DFT results

According to PBEsol ΔSCF on r2SCAN+rVV10 geometries, a surface Ir atom (bonded to 9 Ir, and to Cl of the adsorbate; 1.2 Å below the adsorbate-free surface's top heavy atom; one of 2 alike) beside reacted PCl3 (split into Cl2P (on Ir and O) and Cl (on Ir)) on Ir(111)-(2×2) with 0.25 ML of O in fcc sites (areal coverage of 0.98 per square nanometer) (remark: its lab check passed, but had no case like this; other products may be lower) has a core-level Ir 4f7/2 binding energy (from the Fermi level, calibrated to one measured line) of 60.46 eV and a core-level Ir 4f7/2 binding-energy shift (relative to the substrate's own line) of -0.35 eV.